Calculations on C on Si's site next to a vacancy of Si in 4H-SiC (space group P63mc) (4H polytype, charge -2, spin 1, on the hexagonal site of Si and the quasi-cubic site of Si, about C1 symmetry, nucleus: Si with 4 C at 1.83 to 1.93 Å, 3.53 Å from the atom with the most spin) with PBEsol on HSE06 geometries yield an integrated spin magnetization in the atom's Voronoi volume of 0.012 electrons.
Calculations on Li on Hf's site in monoclinic HfO2 (space group P21/c) (charge -2, spin 1/2, about C1 symmetry, nucleus: Hf with 7 O at 2.03 to 2.22 Å, 2.14 Å from the atom with the most spin) with r2SCAN on HSE06 geometries (remark: this charge is never the stable one) yield an integrated spin magnetization in the atom's Voronoi volume of -0.014 electrons.
Calculations on In on Si's site next to Sn on Si's site in diamond cubic Si (space group Fd-3m) (charge 0, spin 1/2, about C3v symmetry, nucleus: Si with 4 Si at 2.35 to 2.36 Å, 5.86 Å from the atom with the most spin, mean of 3 alike) with r2SCAN on HSE06 geometries yield an integrated spin magnetization in the atom's Voronoi volume of 0.015 electrons.
With DD-PBE0 on HSE06 geometries, we obtain for C on the Si site in quartz (SiO₂) (space group P3₂21) (charge +1, spin 1/2, about C1 symmetry, nucleus: Si with 4 O at 1.60 to 1.66 Å, 1.66 Å from the atom with the most spin) an integrated spin magnetization in the atom's Voronoi volume of -0.002 electrons.
Calculations on Mn on the Si site in β-Si₃N₄ (charge 0, spin 3/2, about Cs symmetry, nucleus: Mn with 4 N at 1.80 to 1.85 Å, part of the defect and with the most spin) with r2SCAN on HSE06 geometries yield an integrated spin magnetization in the atom's Voronoi volume of 2.658 electrons.
With PBEsol on HSE06 geometries, we obtain for Cu on Zr's site in monoclinic ZrO2 (space group P21/c) (charge 0, spin 1/2, about C1 symmetry, nucleus: Zr with 7 O at 2.04 to 2.27 Å, 4.74 Å from the atom with the most spin) an integrated spin magnetization in the atom's Voronoi volume of 0.002 electrons.
With PBEsol on HSE06 geometries, we obtain for a zirconium–oxygen divacancy (v_Zr–v_O) in ordered Hf₀.₅Zr₀.₅O₂ (space group Pc) (polar orthorhombic phase, Hf and Zr in alternate (001) planes, charge -3, spin 1/2, on the O site with 1 Hf and 2 Zr at a mean 2.11 Å, about C1 symmetry, nucleus: Hf with 7 O at 2.04 to 2.25 Å, 6.07 Å from the atom with the most spin) an integrated spin magnetization in the atom's Voronoi volume of 0.003 electrons.
Calculations on a N vacancy defect in sinoite (Si₂N₂O) (charge 0, spin 1/2, about C1 symmetry, nucleus: Si with 1 O at 1.65 Å and 2 N at 1.77 Å, 2.77 Å from the atom with the most spin) with PBEsol on HSE06 geometries (remark: a lower, rearranged state exists; the state is in doubt) yield an integrated spin magnetization in the atom's Voronoi volume of 0.124 electrons.